DFT results

Ge3PbC4 [Pm] by r2SCAN meta-GGA => density of states within about 0.2 eV of the Fermi level 0.197 states/eV per atom
NbRh2Hg [I4/mmm], -2% biaxial strain in the (001) plane by DFT (PBEsol) => density of states within about 0.2 eV of the Fermi level 0.423 states/eV per atom, mean Fermi velocity 5.850 10⁵ m/s, energy relative to the unstrained cell 9.772 meV/atom, mean in-plane stress, positive in tension -5.164 GPa
AgNb2 [Fmmm] by MN15-L => density of states within about 0.2 eV of the Fermi level 0.628 states/eV per atom, mean Fermi velocity 5.044 10⁵ m/s
PtNi5 [P-6m2], +1.5% biaxial strain in the (0001) plane, other dimensions held by PBEsol+SOC => density of states within about 0.2 eV of the Fermi level 2.046 states/eV per atom, largest spin moment on one atom 0.706 μB, largest orbital moment on one atom, in size 0.069 μB
ordered Sn0.5Ge3.5C [I-4m2] by GFN1-xTB (tight binding) => density of states within about 0.2 eV of the Fermi level 0.216 states/eV per atom
In5N2P2As [R3m] by r²SCAN+SOC => density of states within about 0.2 eV of the Fermi level 0.070 states/eV per atom
PtIr2Zr [P4/mmm] by DFT (PBEsol) => density of states within about 0.2 eV of the Fermi level 0.458 states/eV per atom, mean Fermi velocity 6.042 10⁵ m/s, shear modulus (Hill average) 168.1 GPa, Young's modulus (Hill average) 421.1 GPa, elastic constant C11 462.0 GPa, elastic constant C12 184.3 GPa
PtWZr6 [I4/mmm], uniaxial strain ∥ [110]: -2.4% by vdW-DF-cx => density of states within about 0.2 eV of the Fermi level 1.130 states/eV per atom
Fe3Ag3O4 [R-3m] by DFT (PBEsol) (remark: not the ground state) => density of states within about 0.2 eV of the Fermi level 0.781 states/eV per atom, spin polarisation near the Fermi level -75.63 %, elastic constant C11 46.38 GPa, elastic constant C12 57.69 GPa, elastic constant C13 43.47 GPa, elastic constant C33 82.24 GPa
Ni3Ta [Pm-3n] by r²SCAN-L => density of states within about 0.2 eV of the Fermi level 0.909 states/eV per atom
ScY2Zn [P4/mmm] by r2SCAN meta-GGA => density of states within about 0.2 eV of the Fermi level 1.333 states/eV per atom, mean Fermi velocity 2.174 10⁵ m/s, Drude plasma energy (mean over directions) 2.916 eV, Drude plasma energy (in the basal plane) 3.066 eV, Drude plasma energy (along c) 2.590 eV, resistivity times mean free path, ρλ (mean over directions) 16.60 10⁻¹⁶ Ω m²
rock-salt indium(II) telluride, +1.2% (111) biaxial strain by HSE06 hybrid DFT (remark: doubtful: the k-mesh, or the interpolation on it, may be too coarse) => density of states within about 0.2 eV of the Fermi level 0.460 states/eV per atom, mean Fermi velocity 9.756 10⁵ m/s, mean in-plane stress, positive in tension 0.599 GPa
NiSiP [F-43m] by r2SCAN meta-GGA => density of states within about 0.2 eV of the Fermi level 0.512 states/eV per atom, mean Fermi velocity 5.813 10⁵ m/s, Drude plasma energy (mean over directions) 6.087 eV, resistivity times mean free path, ρλ (mean over directions) 8.626 10⁻¹⁶ Ω m²
Al4Cu2NiPt [Pmmm] by DFT-LDA => density of states within about 0.2 eV of the Fermi level 0.235 states/eV per atom
Ir4Tl4AlB [C2/m] by HSE06 hybrid DFT => density of states within about 0.2 eV of the Fermi level 0.298 states/eV per atom
Al4PdNiRu4 [Amm2], uniaxial strain ∥ [001]: -0.5% by DFT (PBEsol) => density of states within about 0.2 eV of the Fermi level 1.088 states/eV per atom, energy relative to the unstrained cell 0.113 meV/atom, uniaxial stress, positive in tension -0.646 GPa
VMo2CrO6 [R3], at 4 GPa by HSE06 hybrid DFT => density of states within about 0.2 eV of the Fermi level 0.273 states/eV per atom
Fe4TiSc [F-43m] by r2SCAN meta-GGA (remark: doubtful) => density of states within about 0.2 eV of the Fermi level 0.390 states/eV per atom, spin polarisation near the Fermi level -14.93 %, largest spin moment on one atom 2.540 μB
ZrHfSi [P4/nmm], in the unit cell of HfTiSi by DFT-LDA => density of states within about 0.2 eV of the Fermi level 0.473 states/eV per atom
InAuMg [F-43m] by MS2 => density of states within about 0.2 eV of the Fermi level 0.385 states/eV per atom, mean Fermi velocity 11.00 10⁵ m/s
ZrHfS2Te2 [P-3m1], +1% (0001) biaxial strain by HSE06 hybrid DFT => density of states within about 0.2 eV of the Fermi level 0.229 states/eV per atom
Ir3Rh3V2 [P-6m2] by DFT (PBEsol) => density of states within about 0.2 eV of the Fermi level 0.490 states/eV per atom, shear modulus (Hill average) 179.5 GPa, Young's modulus (Hill average) 454.0 GPa, elastic constant C11 587.7 GPa, elastic constant C12 193.5 GPa, elastic constant C13 176.4 GPa
Ca2IrGaN [P4/mmm] by HSE12+SOC => density of states within about 0.2 eV of the Fermi level 0.388 states/eV per atom
InCu2Ta [Fm-3m], in the unit cell of TaOs2In by r2SCAN meta-GGA => density of states within about 0.2 eV of the Fermi level 0.462 states/eV per atom, mean Fermi velocity 3.888 10⁵ m/s
WVB2 [Amm2], P = 10 GPa by DFT (PBEsol) => density of states within about 0.2 eV of the Fermi level 0.422 states/eV per atom, mean Fermi velocity 4.965 10⁵ m/s
hcp Mg [P63/mmc] by WC => density of states within about 0.2 eV of the Fermi level 0.407 states/eV per atom, mean Fermi velocity 9.189 10⁵ m/s, Drude plasma energy (mean over directions) 7.782 eV, Drude plasma energy (in the basal plane) 7.585 eV, Drude plasma energy (along c) 8.162 eV, resistivity times mean free path, ρλ (mean over directions) 9.482 10⁻¹⁶ Ω m²
BiCu3S4 [I-42m], in the unit cell of Cu3SbS4 by HSE06 hybrid DFT => density of states within about 0.2 eV of the Fermi level 0.292 states/eV per atom
VWSe2Te2 [P3m1] by rVV10 => density of states within about 0.2 eV of the Fermi level 0.245 states/eV per atom, spin polarisation near the Fermi level -45.32 %, largest spin moment on one atom 0.882 μB
half-Heusler BiPtEr, ε_biax = +2% in the (001) plane, all other strains zero by r2SCAN meta-GGA (remark: doubtful: the differences between the cells may be largely numerical noise or rounding) => density of states within about 0.2 eV of the Fermi level 2.253 states/eV per atom, mean Fermi velocity 0.414 10⁵ m/s, spin polarisation near the Fermi level -95.58 %
AuPt2 [Fd-3m] by DFT (PBEsol) (remark: doubtful) => density of states within about 0.2 eV of the Fermi level 0.472 states/eV per atom
Hf3CO2 [Immm], -1% biaxial strain in the (001) plane by HISS+SOC => density of states within about 0.2 eV of the Fermi level 0.204 states/eV per atom, energy relative to the unstrained cell 3.492 meV/atom, mean in-plane stress, positive in tension -4.619 GPa
W5Mo [P4/mmm] by r2SCAN meta-GGA => density of states within about 0.2 eV of the Fermi level 0.439 states/eV per atom